{"formula": "PtSnTiS6", "sg": "R3", "case": "6 GPa", "xc": "HSE06+D3(BJ)", "calculated smallest direct gap [eV]": 1.017}
{"formula": "pyroxene-type GaBiO3", "case": "under uniaxial strain of +2.4% in the [001] direction, other dimensions fixed", "xc": "DD-r²SCANH", "calculated smallest direct gap [eV]": 3.882}
{"formula": "ordered In0.5Ga0.25Al0.25As0.75P0.25", "sg": "Cm", "xc": "rev-vdW-DF2", "calculated smallest direct gap [eV]": 0.363}
{"formula": "MgLi2SnTe4", "sg": "I-4", "case": "at 1 GPa", "xc": "AM05", "calculated smallest direct gap [eV]": 1.445}